W2Pd2AgAu (Imma) was studied in MACE-MPA-0 (machine-learned potential) (remark: without LO-TO splitting), where its top zone-centre optical mode equals 175 1/cm.

Pb2BeSSe2 (I4mm) was studied in PET-OMAD-S (machine-learned potential) (remark: without LO-TO splitting), where its top zone-centre optical mode equals 610 1/cm.

C17H10FN3O2 (P-1) (under 3 GPa) was studied in HSE06+D3(BJ) (remark: doubtful: the cell isn't fully relaxed; without LO-TO splitting), where its top zone-centre optical mode equals 3328 1/cm.

Mo8Co (I4/mmm) was studied in SevenNet-0 (machine-learned potential) (remark: without LO-TO splitting), where its top zone-centre optical mode equals 197 1/cm.

Within SevenNet-0 (machine-learned potential), the Li-Mg-Cr-Pd compound Li3MgCr2Pd18 (I4mm) (remark: not the ground state; without LO-TO splitting) is found to have a top zone-centre optical mode of 325 1/cm.

Hf2GeSiO8 (I-4) was studied in SevenNet-0 (machine-learned potential) (remark: without LO-TO splitting), where its top zone-centre optical mode equals 804 1/cm.

Within GGA-PBEsol, KSrAs (potassium strontium arsenide) (P4/nmm) (remark: without LO-TO splitting) is found to have a top zone-centre optical mode of 159 1/cm.

Within GGA-PBEsol, CsHSe (P2_1/m) (remark: without LO-TO splitting) is found to have a top zone-centre optical mode of 2295 1/cm.